{"compound": "ZrSc3N", "space_group": "No. 166", "method": "r2SCAN", "remark": "the magnetic order is undecided", "net moment [μB per atom]": 0.09}
{"compound": "Th4Ge3Bi", "space_group": "No. 139", "method": "r2SCAN+rVV10", "net moment [μB per atom]": 0.00}
{"compound": "IrIn19Bi12O48", "space_group": "No. 2", "method": "r2SCANh", "net moment [μB per atom]": 0.00}
{"compound": "BeLi3Na3S4", "space_group": "No. 186", "method": "r2SCAN", "net moment [μB per atom]": 0.00}
{"compound": "SnBaO", "space_group": "No. 129", "method": "r2SCAN+rVV10", "net moment [μB per atom]": 0.00}
{"compound": "lithium metahafnate (Li2HfO3)", "space_group": "No. 15", "method": "HSE06", "net moment [μB per atom]": 0.00}
{"compound": "W6CsN9", "space_group": "No. 189", "method": "r2SCAN", "net moment [μB per atom]": 0.00}
{"compound": "Ti2SiC MAX phase", "method": "r2SCAN", "net moment [μB per atom]": 0.00}
{"compound": "Fe2Zn", "space_group": "C2/m", "method": "r2SCAN", "net moment [μB per atom]": 1.78}
{"compound": "CsRbBa3IrTa3O13", "space_group": "Cmcm", "method": "r2SCAN+rVV10", "net moment [μB per atom]": 0.00}
{"compound": "Be19Ca2N14", "space_group": "No. 1", "method": "r2SCANh", "net moment [μB per atom]": 0.00}
{"compound": "Al2Ag", "space_group": "No. 225", "method": "r2SCAN", "net moment [μB per atom]": 0.00}
{"compound": "ThIr2As", "space_group": "Cmcm", "method": "r2SCAN", "net moment [μB per atom]": 0.00}
{"compound": "Ir5FeLu2B2", "space_group": "No. 127", "method": "r2SCAN", "net moment [μB per atom]": 0.45}
{"compound": "Cd15Mg2Si6B2O32", "space_group": "No. 2", "method": "r2SCAN", "net moment [μB per atom]": 0.00}
{"compound": "HfV5O14", "space_group": "Pca21", "method": "r2SCAN+U", "net moment [μB per atom]": 0.00}
{"compound": "WSc2N4", "space_group": "No. 227", "method": "r2SCAN", "net moment [μB per atom]": 0.00}
{"compound": "Sn3O4F4", "space_group": "P21/c", "method": "r2SCAN+rVV10", "net moment [μB per atom]": 0.00}
{"compound": "LiAgHgGeS4", "space_group": "Pc", "method": "r2SCAN", "net moment [μB per atom]": 0.00}
{"compound": "Cs2SiTe3", "space_group": "C2/m", "method": "r2SCAN+rVV10", "net moment [μB per atom]": 0.00}
{"compound": "SnZnMgGeN4", "space_group": "No. 7", "method": "r2SCAN", "net moment [μB per atom]": 0.00}
{"compound": "In2Na5SbTe4S4", "space_group": "No. 3", "method": "r2SCAN", "net moment [μB per atom]": 0.00}
{"compound": "Zn4Mg15O19", "space_group": "No. 148", "method": "HSE06", "net moment [μB per atom]": 0.00}
{"compound": "GaHg2Ta3Sc2B10", "space_group": "No. 156", "method": "r2SCAN", "net moment [μB per atom]": 0.00}
{"compound": "Bi6MoO9Cl6", "space_group": "C2/m", "method": "r2SCAN+D4", "net moment [μB per atom]": 0.00}
{"compound": "Al2Cu2Si3P4Se4", "space_group": "No. 81", "method": "HSE06", "net moment [μB per atom]": 0.00}
{"compound": "Ta4AgSe2", "space_group": "I4/mmm", "method": "r2SCAN", "net moment [μB per atom]": 0.00}
{"compound": "Ti4TaC5", "space_group": "I4/m", "method": "r2SCAN", "net moment [μB per atom]": 0.00}
{"compound": "LaSb3S6", "space_group": "No. 7", "method": "r2SCAN+D4", "net moment [μB per atom]": 0.00}
{"compound": "TaTi8Si15O47N", "space_group": "No. 1", "method": "PBEsol", "net moment [μB per atom]": 0.00}
{"compound": "Hf3Mg2Li2N6", "space_group": "No. 12", "method": "r2SCAN", "net moment [μB per atom]": 0.00}
{"compound": "InS", "space_group": "Cm", "method": "r2SCAN+rVV10", "net moment [μB per atom]": 0.00}